Simulation summary

When the (100) surface of Zn5S3Se2 (Imm2) (7.7 Å film) is calculated with LDA, the electron affinity is 4.0 eV.
When the (11-20) surface plane of MgSn2As2 (R-3m, rhombohedral) (slab thickness = 4.0 Å) is calculated with SG4, the electron affinity is 4.3 eV.
When the (11-20) surface plane of LuBiO3 (R3c, rhombohedral) (slab thickness = 11.8 Å) is calculated with r2SCAN+D4, the electron affinity is 3.1 eV.
When the (101) surface plane of PoGa2Se4 (I4/m, tetragonal) (slab thickness = 9.7 Å) is calculated with LDA, the electron affinity is 4.3 eV.
When the (100) surface plane of Ag3AsSe4 (Pmn21, orthorhombic) (slab thickness = 15.9 Å) is calculated with optB86b-vdW, the electron affinity is 4.7 eV.
When the (110) surface of NaTaN2 (I-42d) (7.5 Å film) is calculated with r2SCAN, the electron affinity is 2.6 eV.
We ran N12-SX on the (010) surface plane of Ti2N2O (Cmc21, orthorhombic) (slab thickness = 9.0 Å) and found that its electron affinity is 2.2 eV.
When the (110) surface plane of BaCuMnSe3 (Cmcm, orthorhombic) (slab thickness = 3.8 Å) is calculated with r2SCAN, the electron affinity is 4.4 eV.
We ran r2SCAN+D3(BJ)-ATM on the (010) surface plane of Na2PtS2 (Immm, orthorhombic) (slab thickness = 9.9 Å) and found that its electron affinity is 4.9 eV.
When the (110) surface plane of La2AuP2O (C2/m, monoclinic) (slab thickness = 8.0 Å) is calculated with HSE06, the electron affinity is 2.4 eV.
We ran r2SCAN on the (11-20) surface plane of ScAgTe2 (R3m, rhombohedral) (slab thickness = 4.2 Å) and found that its electron affinity is 3.9 eV.
We ran r2SCAN on the (010) surface plane of ScAgF4 (P21/c, monoclinic) (slab thickness = 10.3 Å) and found that its electron affinity is 4.0 eV.
We ran HISS on the (010) surface of Ag4SiSe4 (Cm) (13.2 Å film) and found that its electron affinity is 5.5 eV.
We ran MS-PBEl on the (10-10) surface of AlGeO3 (P-31m) (4.2 Å film) and found that its electron affinity is 3.2 eV.
When the (11-20) surface plane of Cs4HgP2 (R-3m, rhombohedral) (slab thickness = 15.3 Å) is calculated with LDA, the electron affinity is 1.5 eV.
When the (110) surface plane of tin(II) sulfide (I4/m, tetragonal) (slab thickness = 11.8 Å) is calculated with HISS, the electron affinity is 3.8 eV. Experiment gives SnS (Pnma) an electron affinity of 3.65 eV (single crystal, 300 K, XPS and IPES).
We ran PBEsol+D3(BJ) on a two-dimensional crystal of InGa3Se3S (Pm, monoclinic) (1L) and found that its electron affinity is 4.1 eV.
We ran HSE03 on a two-dimensional crystal of V2Sn3S10 (C2/m, monoclinic) (1L) (remark: doubtful: the cells may be in different spin or electronic states, so their differences needn't come from the stated change) and found that its electron affinity is 6.4 eV.
We ran PBEsol on the (10-10) surface plane of Zn3SeTe2 (P63mc, hexagonal) (slab thickness = 3.6 Å) and found that its electron affinity is 3.4 eV.
We ran PBEsol on the (010) surface plane of CsSnF2Br (Cm, monoclinic) (slab thickness = 3.6 Å) and found that its electron affinity is 2.5 eV.
We ran HISS on the (010) surface plane of Y2Cu2O5 (C2/m, monoclinic) (slab thickness = 7.8 Å) (remark: doubtful: this k-mesh is coarse for a metal) and found that its electron affinity is 4.4 eV.
We ran r2SCAN on a two-dimensional crystal of Hf3ZrTiSe10 (Cm, monoclinic) (1L) and found that its electron affinity is 5.3 eV.
When the (100) surface plane of Rb2CdSnTe4 (I-42m, tetragonal) (slab thickness = 8.8 Å) is calculated with HISS, the electron affinity is 3.7 eV.
We ran r2SCAN on the (0001) surface of BaMo3Te3 (P63/m) (4.6 Å film) and found that its electron affinity is 3.7 eV.
We ran PBEsol on a two-dimensional crystal of AcTlI and found that its electron affinity is 3.5 eV.
We ran HISS on the (100) surface plane of vanadium(III) oxyfluoride (Pnma, orthorhombic) (slab thickness = 10.5 Å) and found that its electron affinity is 2.7 eV.
We ran HSE06 on the (010) surface of CaLa2HfO6 (P21/c) (9.0 Å film) and found that its electron affinity is 1.7 eV.
We ran HSE06 on the (11-20) surface plane of BaNbRhO6 (P312, trigonal) (slab thickness = 10.5 Å) and found that its electron affinity is 5.2 eV.
We ran r2SCAN on the (010) surface plane of Sc4N2Se3 (C2/m, monoclinic) (slab thickness = 7.3 Å) and found that its electron affinity is 3.3 eV.
When the (11-20) surface of KScSe2 (R3m) (9.8 Å film) is calculated with optB88-vdW, the electron affinity is 3.1 eV.
When the (010) surface of CaNb2O6 (C2/m) (5.7 Å film) is calculated with PBEsol, the electron affinity is 3.2 eV.
When the (010) surface plane of HgIn2PbCl4 (C2/m, monoclinic) (slab thickness = 6.5 Å) is calculated with r2SCAN, the electron affinity is 3.6 eV.